DFT results

Calculations on Sr₂CoScPO₃ in P4/nmm with r2SCAN, for the best-conducting or the mean polarisation (remark: above a zero of ε1 at 0.93 eV that is too damped to count) yield an energy of the first plasmon for the polarisation of highest conductivity or averaged over polarisations of 13.10 eV.

Calculations on CsLi₂PbCl₅ in P4/mmm with r2SCAN+rVV10 (remark: without LO-TO splitting) yield a top zone-centre optical mode of 373 cm-1.